Calculated properties

Within r2SCAN+SOC, CdSn2Te4Zn in C2/m is found to have a density of states within about 0.2 eV of the Fermi energy of 0.248 states/eV per atom. Sn4Sr in I4/mmm was studied in DFT (r2SCAN), where its density of states within about 0.2 eV of the Fermi energy equals 0.431 states/eV per atom. C2Hf3N2Ta in Cmmm was studied in DFT (LDA), where its density of states within about 0.2 eV of the Fermi energy equals 0.269 states/eV per atom. Within DFT (r2SCAN), Hf2IrPd in I4/mmm is found to have a density of states within about 0.2 eV of the Fermi energy of 0.743 states/eV per atom and a mean Fermi velocity ⟨vF⟩ of 4.977 10⁵ m/s. Within rVV10, 2H-tantalum disulphide (-1.5% axial strain in the [1-100] direction) is found to have a density of states within about 0.2 eV of the Fermi energy of 0.809 states/eV per atom, an E(ε) − E(0) of 2.217 meV atom⁻¹ and a longitudinal stress in uniaxial tension (+) or compression (−) of -2.464 GPa. HfNb2Ru3 in P4/mmm was studied in BEEF-vdW, where its density of states within about 0.2 eV of the Fermi energy equals 1.236 states/eV per atom. Pd2Si4TaV in P4/mmm was studied in DFT-PBEsol, where its density of states within about 0.2 eV of the Fermi energy equals 0.535 states/eV per atom, its GH equals 31.21 GPa, its E_VRH equals 88.78 GPa, its elastic tensor component C11 equals 202.0 GPa, its elastic tensor component C12 equals 189.8 GPa and its elastic tensor component C13 equals 173.8 GPa. Within rVV10, Hf2TiSb in P4/mmm is found to have a density of states within about 0.2 eV of the Fermi energy of 1.386 states/eV per atom, a mean Fermi velocity ⟨vF⟩ of 2.135 10⁵ m/s and a maximum spin magnetic moment on a single atom of 0.002 μ_B. Ta2TiW in Fm-3m (lattice fixed to that of Ta2WRu) was studied in DFT-PBEsol, where its density of states within about 0.2 eV of the Fermi energy equals 1.347 states/eV per atom, its direction-averaged ωp equals 8.223 eV and its bulk resistivity × MFP, directional mean equals 4.134 10⁻¹⁶ Ω m². In3AlBi4 in Pm was studied in optB88-vdW, where its density of states within about 0.2 eV of the Fermi energy equals 0.057 states/eV per atom. Within r2SCAN+SOC, CuHf2Ru in Fm-3m (+1.6% [110] uniaxial strain, lateral dimensions fixed) is found to have a density of states within about 0.2 eV of the Fermi energy of 0.668 states/eV per atom, a mean Fermi velocity ⟨vF⟩ of 3.583 10⁵ m/s, an E(ε) − E(0) of 3.383 meV atom⁻¹ and a longitudinal stress in uniaxial tension (+) or compression (−) of 3.885 GPa. C4NbTi3 in Cmmm was studied in LAK, where its density of states within about 0.2 eV of the Fermi energy equals 0.217 states/eV per atom. Within vdW-DF3-opt2, Ni5Zr in Cmmm is found to have a density of states within about 0.2 eV of the Fermi energy of 0.994 states/eV per atom. Within AM05, CdSiN2 in R-3m is found to have a density of states within about 0.2 eV of the Fermi energy of 0.208 states/eV per atom and a mean Fermi velocity ⟨vF⟩ of 2.475 10⁵ m/s. TaNb2SiC4 in P3m1 was studied in DFT (r2SCAN), where its density of states within about 0.2 eV of the Fermi energy equals 0.473 states/eV per atom. Within r2SCAN+SOC, Ag2ZnPbTe4 in I-42m is found to have a density of states within about 0.2 eV of the Fermi energy of 0.258 states/eV per atom.